DFT results

Q: What does PBE0@PBE give for ZnCd7Te8 (space group P3m1)?
A: The calculated band gap is 2.26 eV.